Computed values

crystal, space group, system, theory, remark, result
ordered Sr0.5Ba0.5O2, C2/m, -, DFT-PBEsol, -, mean electron effective mass 0.58 electron masses
ZnAg2GeTe4, I-4, "[100], [001] shear strain component = +2.4%", DFT (r2SCAN), -, energy relative to the unstrained cell 1.279 meV/atom; shear stress 0.565 GPa
GeSbTe3, P21/m, -, hybrid DFT (HSE06), doubtful, density of states within about 0.2 eV of the Fermi level 0.471 states/eV per atom
ordered BeSe0.25Te0.75, P-4m2, under 6 GPa pressure, DFT (r2SCAN), -, volume 19.6 Å³ per atom
GaAlNAs, P2221, -, PET-OMat-S (machine-learned potential), -, elastic Debye temperature 442.2 K
ScHfMo4, F-43m, at 2.5 GPa, DFT-PBEsol, -, lowest optical phonon at the zone centre (negative if imaginary) 141.6 cm⁻¹
MoSiGe, P3212, -, DFT (LDA), -, formation energy -0.28 eV per atom
fluorite-type SrCl2, Fm-3m, -, PBEsol+D3(BJ), -, lowest optical phonon at the zone centre (negative if imaginary) 154.2 cm⁻¹
3R-niobium(IV) selenide, -, -, optB88-vdW, -, density of states within about 0.2 eV of the Fermi level 1.001 states/eV per atom; mean Fermi velocity 2.176 10⁵ m/s
MgCaSrAsP, Cmc21, -, r2SCAN+D3(BJ)-ATM, -, mean electronic relative permittivity 7.414; long-wavelength refractive index (mean over directions) 2.723
In2TeMoO8, Cmmm, -, DFT-PBEsol, doubtful, computed band gap 0.00 eV
Hg3MgS2Te2, Amm2, -, PET-OMAD-S (machine-learned potential), without LO-TO splitting, highest zone-center phonon frequency 304 cm⁻¹
GaCu2Zr, P63/mmc, -, MACE-MPA-0 (machine-learned potential), -, lowest optical phonon at the zone centre (negative if imaginary) 88.32 cm⁻¹
NbHfC2, Pmmn, -, PET-OMAD-S (machine-learned potential), -, volume 11.6 Å³ per atom
GeSi4C4Sn, P3m1, -, DFT-PBEsol, -, density of states within about 0.2 eV of the Fermi level 0.136 states/eV per atom
Au2CaGeS4, I222, -, DFT (r2SCAN), -, formation energy -0.78 eV per atom